DFT results

Crystal	Case	Functional	Remark	Quadrupole coupling C_Q of ¹¹⁵In [MHz]	Field-gradient asymmetry η
low-density amorphous InGaZnO4 (5.24 g/cm³)	In atom (with a share of the trapped electrons; neighbours O at 2.10, 2.12 and 2.15 Å; nearest metal Ga at 2.60 Å; 4.62 Å from the defect) at interstitial H (charge -1; as a hydroxyl; nearest metals Ga at 2.5 Å, In at 2.6 Å, In at 2.8 Å, In at 2.8 Å and In at 3.1 Å)	HSE06 on r2SCAN geometries	such values missed their lab check, which had only other elements; a learned potential made the glass; metals trap two of the electrons, and in HSE06 such forms are almost never as stable as charge +1	-351	0.78